First-principles data

| formula | symmetry | functional | remark | hole effective mass m_h* harmonically averaged over directions [m0] |
|---|---|---|---|---|
| GaInAt₆ | C2 | rVV10 | doubtful: the gap is so narrow that the bands may be inverted | 0.972 |